Computed values

* corundum (aluminium oxide), S-for-O substitution, charge +1, spin 1/2, about C2 symmetry, nucleus: Al with 5 O at 1.77 to 2.06 Å and 1 S at 2.13 Å, 2.13 Å from the atom with the most spin, mean of 2 alike: DD-PBE0 on HSE06 geometries (remark: this charge is never the stable one; the isotropic part lacks core polarization) isotropic ²⁷Al HFCC -15.1 MHz, axial part b of the aluminum-27 hyperfine interaction (A∥ = A_iso + 2b) 0.25 MHz
* wurtzite aluminum nitride, Li-for-Al substitution paired with a Ge-for-Al substitution, charge 0, spin 1/2, about Cs symmetry, nucleus: Al with 4 N at 1.89 to 1.90 Å, 2.82 Å from the atom with the most spin: DD-PBE0 on HSE06 geometries (remark: the isotropic part lacks core polarization) isotropic ²⁷Al HFCC 6.46 MHz, axial part b of the aluminum-27 hyperfine interaction (A∥ = A_iso + 2b) 0.39 MHz